ScInN2 (P4/mmm), Se substituting for N (next to 2 In and 4 Sc), 1 in 16; PBEsol; substitutional energy: 2.39 eV
tetragonal Ba2PbTiO6 (P4mm), neutral O vacancy (VO) (6-fold site), supercell size: 40 atoms; HSE06; theoretical largest spacing between adjacent energy levels near the Fermi level: 2.027 eV; theoretical energy gap between occupied and unoccupied states: 2.027 eV